First-principles data

Q: What does r²SCAN give for Ba4SrPa3O12 (space group Im-3m)?
A: The plasma frequency is 0.57 eV, the rms Fermi velocity is 0.49 ×10⁵ m/s, the resistivity times mean free path is 80.2 ×10⁻¹⁶ Ω m² and the spin polarisation of current is 34 %.

Q: What does r²SCAN give for ScAl7 (space group Fm-3m)?
A: The plasma frequency is 7.40 eV, the rms Fermi velocity is 8.86 ×10⁵ m/s and the resistivity times mean free path is 8.51 ×10⁻¹⁶ Ω m².

Task: estimate the r²SCAN result for BaGa2Sn2 (space group I4/mmm).
Answer: plasma frequency 5.50 eV, rms Fermi velocity 9.75 ×10⁵ m/s, resistivity times mean free path 16.9 ×10⁻¹⁶ Ω m², lowest plasma frequency 2.54 eV, highest plasma frequency 6.49 eV and resistivity times mean free path along best axis 12.7 ×10⁻¹⁶ Ω m²

Q: What does r²SCAN give for Ti4CrSb2 (space group I4/mcm)?
A: The plasma frequency is 1.46 eV, the rms Fermi velocity is 2.42 ×10⁵ m/s, the resistivity times mean free path is 61.2 ×10⁻¹⁶ Ω m², the lowest plasma frequency is 0.88 eV, the highest plasma frequency is 2.21 eV and the resistivity times mean free path along best axis is 27.2 ×10⁻¹⁶ Ω m².

Q: What does r²SCAN give for Ti5Al3 (space group Cmmm)?
A: The plasma frequency is 2.41 eV, the rms Fermi velocity is 2.32 ×10⁵ m/s, the resistivity times mean free path is 20.9 ×10⁻¹⁶ Ω m², the lowest plasma frequency is 2.13 eV, the highest plasma frequency is 2.59 eV and the resistivity times mean free path along best axis is 18.3 ×10⁻¹⁶ Ω m².

Task: estimate the r²SCAN result for Ag4Zn4In (space group I4/mmm).
Answer: plasma frequency 8.22 eV, rms Fermi velocity 13.2 ×10⁵ m/s, resistivity times mean free path 10.0 ×10⁻¹⁶ Ω m², lowest plasma frequency 8.06 eV, highest plasma frequency 8.52 eV and resistivity times mean free path along best axis 9.33 ×10⁻¹⁶ Ω m²

Q: What does r²SCAN give for Sc6AgZn5 (space group Cmmm)?
A: The plasma frequency is 3.91 eV, the rms Fermi velocity is 3.89 ×10⁵ m/s, the resistivity times mean free path is 13.1 ×10⁻¹⁶ Ω m², the lowest plasma frequency is 3.54 eV, the highest plasma frequency is 4.23 eV and the resistivity times mean free path along best axis is 11.2 ×10⁻¹⁶ Ω m².

Task: estimate the r²SCAN result for Ba2PdPt3In4 (space group P-4m2).
Answer: plasma frequency 4.17 eV, rms Fermi velocity 5.41 ×10⁵ m/s, resistivity times mean free path 16.1 ×10⁻¹⁶ Ω m², lowest plasma frequency 2.77 eV, highest plasma frequency 4.71 eV and resistivity times mean free path along best axis 12.3 ×10⁻¹⁶ Ω m²